Computed values

With DFT (r2SCAN), we obtain for Ca2Au5Al2 (P4/mmm) a reflectivity at 450 nm of 66 %, a reflectivity at 550 nm of 66 %, a reflectivity at 633 nm of 69 % and a reflectivity at 650 nm of 70 %.

Calculations on Heusler SnPd2Yb with DFT (r2SCAN) (remark: metallic, and in good metals electrons carry most of the heat) yield a K/G of 3.53, a longitudinal sound velocity vL of 3.71 km s⁻¹, a S-wave velocity VS of 1.68 km s⁻¹, an average acoustic velocity of 1.90 km s⁻¹, a Debye temperature TD of 212 K and a κ_min of 0.55 W/(m·K).